First-principles data

Crystal & Space group & System & Functional & Remark & Result \\
\hline
GaTi2P & Cmcm, #63 & - & r2SCAN meta-GGA & without LO-TO splitting & maximum zone-center phonon frequency (no LO-TO splitting) 432 cm⁻¹ \\
ZrBaP2O8 & C2/m, #12 & in the BaGeP2O8 lattice & HSE06 hybrid DFT & - & computed energy gap 6.27 eV \\